First-principles data

We ran DFT (LDA) on In<sub>2</sub>TeS (#31) (remark: doubtful: the cell and its end members may not have kept one structure) and found that its InS–InTe mixing energy (Pnnm endmembers as reference) is 41.27 meV/atom.